[r2SCAN meta-GGA] Ba5Sn (P4/mmm) (remark: doubtful: two programs disagree under PBEsol): unit-cell parameter c = 17.92 Å
[DFT (PBEsol)] L10 NiFe (P4/mmm), -1.5% uniaxial strain along [100] (remark: not the ground state): unit-cell parameter c = 3.545 Å, crystal density = 9.038 g/cm³, average nearest-neighbor distance = 2.419 Å, shortest Fe nearest-neighbour distance = 2.419 Å, longest Fe–X distance (X = first-shell neighbor) = 2.472 Å, mean transverse normal strain = 0.362 % [expt.: unstrained NiFe (tetrataenite, P4/mmm): a = 2.533, c = 3.582 Å (X-ray diffraction), density 8.275 g/cm³ (calculated from cell)]